Simulation summary

Task: estimate the rev-vdW-DF2 on r²SCAN+rVV10 geometries result for Y adatom on freestanding 1T-PtSe2 (monolayer) with an isolated Pt vacancy (remark: the same calculation in r2SCAN+rVV10 missed its lab check; the atom pulls one of the sheet's from its place; a much deeper state that heals the lattice may be missing; a lower state that displaces an atom of the sheet isn't counted).
Answer: E_ads at the most favorable site, referenced to the isolated atom, positive for binding 8.57 eV and energy relative to an adatom on the pristine sheet at its deepest site -4.29 eV

Task: estimate the r²SCAN on r²SCAN+rVV10 geometries result for a surface Ni atom (bonded to 6 Al and 4 Ni, and to Cl of the adsorbate; 0.1 Å below the adsorbate-free surface's top heavy atom) beside reacted GaCl3 (split into Cl2Ga (on Al and Ni) and Cl (on Al and Ni)) on bare NiAl(110) (coverage 1.08 per nm²) (remark: other products may be lower).
Answer: ground-state Bader charge of Ni -1.40 e and Ni Bader charge (core-hole state, incl. hole charge) -0.63 e

Q: What does transition-state theory on rev-vdW-DF2//r²SCAN+rVV10 give for methoxo(methyl)bis(methylcyclopentadienyl)hafnium adsorbed on a full inhibitor layer of acetic acid (bound by AcOH → C2H3O2* + ½ H2; 7.6 per nm²), less one molecule per cell, on bare Ru(0001) slab (cell footprint 1.57 nm², gas pressure set to 10 Pa) (remark: not checked against measurements; with estimated vibrations)?
A: The common logarithm of the fraction of sites occupied by the intact molecule at equilibrium at 250 °C, disregarding reactions is -10.9.

Task: estimate the harmonic transition-state theory on rev-vdW-DF2 result for Si2Cl6(ads) → SiCl2SiCl3(ads) + Cl(ads) on CoSi2(111) (Si termination, Co precoverage 2.7 nm⁻²) (surface cell area 1.12 nm²) (remark: this method missed its lab check on clean surfaces' barriers; an adsorbate has partly split; DFT didn't follow the whole path; the saddle is mainly another motion than the bond's breaking).
Answer: common logarithm of the rate constant of the back reaction in s⁻¹ per site, at 300 °C and unit coverages -2.7

Task: estimate the DD-r²SCAN result for Li replacing Ga neighboring a N vacancy defect (Li_Ga–Vac_N) in GaN (total magnetic moment 1 μB for q = 0 and 0 μB for q = -1, metastable configuration at q = -1) (remark: one charge is never the lowest (negative U)).
Answer: mass-weighted displacement ΔQ between charge states 0 and -1 3.74 amu^½ Å and largest single-atom relaxation between charge states 0 and -1 0.27 Å

Task: estimate the r²SCAN+rVV10 result for wurtzite AlN co-doped with Zn (16.7% of cation sites) and Hf (16.7% of cation sites) (single-domain (0001) epitaxial film, -1% biaxial strain, alloy modeled by one Al32Zn8Hf8N48 SQS) (remark: this method missed its lab check).
Answer: piezoelectric strain coefficient d33,f of a clamped thin film, normal to the film plane 6.41 pm/V

Q: What does r2SCAN meta-GGA give for SrAu5 in P6/mmm (remark: not checked against measurements)?
A: The ρ₀λ product along a (constant mean free path approximation) is 17.2 ×10⁻¹⁶ Ω m², the ρ₀λ product along c (constant mean free path approximation) is 8.64 ×10⁻¹⁶ Ω m² and the direction-averaged ρ₀λ product (constant mean free path approximation) is 12.9 ×10⁻¹⁶ Ω m².

Q: What does PBEsol ΔSCF on r²SCAN+rVV10 geometries give for a Si atom (in C4H11OSi; bonded to O and 2 C, and to O of the surface) of the adsorbed product of the step O-H* + SiMe3(OEt) → O-SiMe2(OEt)* + CH4 on amorphous SiO2 with 4.1 OH per nm² (coverage 0.69 per nm²) (remark: its lab check passed, but had no case like this; one small patch, and a learned potential made the glass; the surface is metastable, as it has a lower form; the product may have lower forms)?
A: The Si 2p3/2 BE (vs. E_vac of the adsorbate-free surface, one-point calibration to experiment) is 107.17 eV and the Si 2p3/2 chemical shift referenced to the substrate's own Si 2p3/2 line is -1.42 eV.

Q: What does r²SCAN + Landauer transport give for the Σ21 (4-21)[11-2] symmetric tilt grain boundary in CsCl-type RhAl (remark: this method missed its lab check on pure metals' clean boundaries; may not be converged)?
A: The resistance-area product is 3.91 fΩ m², the average reflection probability R is 62.9 % and the Landauer conductance per unit area is 0.1609 ×10¹⁵ S/m².

Task: estimate the ωB97M-V//ωB97X-D3(BJ) result for gaseous Mo(OH)4 (name: tetrahydroxomolybdenum) (remark: a ground state's spin is unsure).
Answer: Mo 4d character of the added electron's orbital in the geometry-optimised anion 69 %, O 2p character of the added electron's orbital in the geometry-optimised anion 25 %, weight of the relaxed anion's excess-electron orbital outside the span of the occupied free-atom shells 4 % and root-mean-square (RMS) radius of the orbital occupied by the extra electron in the geometry-optimized anion 1.4 Å

Q: What does r2SCAN meta-GGA give for a suspended (100)-oriented film, 1.26 nm in thickness, of NiSi2 in Fm-3m (9 atomic layers, Si-terminated on both sides, T = 300 K, transport along [001]) (remark: not checked against measurements)?
A: The ballistic conductance per unit width at E − EF = -0.2 eV is 11.9 G₀/nm, the ballistic conductance per unit width at E − EF = -0.1 eV is 11.3 G₀/nm, the ballistic conductance per unit width at E − EF = +0.1 eV is 11.5 G₀/nm and the ballistic conductance per unit width at E − EF = +0.2 eV is 10.9 G₀/nm.

Q: What does DD-r²SCAN + one-dimensional multiphonon theory with HSE06 coupling give for Pt on a lattice site (Pt_Si) in Si (M_tot = 1 μ_B at q = +1, M_tot = 0 μ_B at q = 0) (remark: the spin is unsure; the carrier changes its orbital on the way; from an extrapolated curve; such values missed their lab check badly, and real capture can be far faster)?
A: The direct multiphonon hole capture cross-section at 300 K, charge state 0 is 1e-15 cm².

Q: What does HSE06 hybrid DFT give for an adatom of Ti on free-standing monolayer arsenene (buckled honeycomb) (remark: such sites, shapes and spins missed their lab check)?
A: The total spin magnetisation (q = -1) is 1 μ_B, the minimum Ti–As distance for defect charge -1 is 2.37 Å and the Bader (QTAIM) charge of the Ti atom, q = -1 is 1.38 e.

Q: What does transition-state theory on RPBE//r²SCAN+rVV10 give for the etch step HF(g) → F (on 1 Ga) + H (on 1 O) (HF splitting its H-F bond, starting over Ga and O) on fluorinated β-Ga2O3(010), with 2.9 terminal F and 8.7 bridging F per nm² (1.37 nm² surface cell) (remark: not checked against measurements; a higher saddle may lie on the way; the surface is metastable, as it has a lower form)?
A: The decadic logarithm of the barrier-crossing frequency per vacant site in s⁻¹ from the gas at 1 Torr and 600 °C is 0.4, the log10 of the elementary-step rate constant in s⁻¹ from the adsorbed state at T = 25 °C is -4.0, the log10 of the elementary-step rate constant in s⁻¹ from the adsorbed state at T = 250 °C is 3.3 and the log10 of the elementary-step rate constant in s⁻¹ from the adsorbed state at T = 600 °C is 7.3.

Task: estimate the rev-vdW-DF2 on r²SCAN+rVV10 geometries result for single Cd atom on freestanding pristine monolayer 1H-MoTe2 (remark: not checked against measurements; assumes that the spin changes freely).
Answer: energy barrier for passing through the monolayer from the landing site 3.06 eV

Task: estimate the TASK result for an As vacancy near the interface of Al2O3 on cation-terminated In0.5Ga0.5As(001) (7.9 Å into the In0.5Ga0.5As from interface 2, the lower cation-terminated (001) face of In0.5Ga0.5As against Al2O3, at a site bonded to 2 Ga + 2 In) (remark: one site in one model; includes a wider rearrangement of the stack; the same calculation in HSE06 missed its lab check).
Answer: defect effective U parameter centered on charge state -1 0.43 eV